DFT results

SnSiGe2O8 [P-1] (+1% biaxial strain in the (001) plane) was studied in BLYP, where its directionally averaged hole effective mass (harmonic mean) equals 1.520 mₑ, its E_strained − E_unstrained equals 1.802 meV/atom and its average in-plane stress (σ_xx + σ_yy)/2 (tensile > 0) equals 3.089 GPa.
Within HSE06 hybrid DFT, lithium aluminum disulfide [P3m1] (-3% biaxial strain in the (0001) plane) is found to have a calculated smallest direct gap of 2.863 eV.